Simulation summary

thallium copper silver sulfide Tl4Cu3AgS4 (I-42m) by r2SCAN+rVV10 (remark: doubtful: the cell and its end members may not have kept one structure) => TlCuS–TlAgS mixing energy (P4/nmm endmembers as reference) 20.64 meV per atom